Crystal, Case, Method, Remark, Lower bound of log10 of the NiSi(010)-to-SiOCH uptake-rate ratio at 250 °C, Lower bound of log10 of the NiSi(010)-to-SiOCH uptake-rate ratio at 350 °C, Upper limit of lg(R_NiSi(010)/R_SiOCH) at T = 250 °C, Upper limit of lg(R_NiSi(010)/R_SiOCH) at T = 350 °C
"bare NiSi(010), in the setting Pnma, whose b is the shortest axis versus methylated amorphous SiO2 (a model of SiOCH), with 2.8 Si-CH3 and 1.4 OH per nm²", "initial uptake of tricarbonyl(2,3-dimethylbutadiene)ruthenium with no inhibitor, precursor pressure at the surface 10 Pa", transition-state theory on rev-vdW-DF2//r2SCAN+rVV10 (no better than guessing on published processes), "this method missed its lab check on sticking probabilities; first steps on ideal surfaces, not a film's selectivity; one patch of a glass that a learned potential made; the limits are for a further step that takes 1 s or no time; the slab has a lower form; the slab may have a lower form; this approach missed its lab check on selectivity; uptake on SiOCH may be too low", 12.1, 9.1, 14.5, 14.0